Computed values

4H-SiC (P63mc), P on Si's site next to a vacancy of C, on the quasi-cubic site of C and the quasi-cubic site of Si, net spin 1 μB at charge +2 and 0 μB at charge +1, in a metastable form at charge +1 by HISS (remark: such values missed their lab check) → relaxation energy (charge +2, from the geometry of charge +1) 0.50 eV, Huang Rhys factor (charge +2, from the geometry of charge +1) 9.3, effective phonon energy (charge +2, along the +2/+1 configuration coordinate) 47 meV, relaxation energy (charge +1, from the geometry of charge +2) 0.48 eV, Huang Rhys factor (charge +1, from the geometry of charge +2) 8.9, effective phonon energy (charge +1, along the +2/+1 configuration coordinate) 48 meV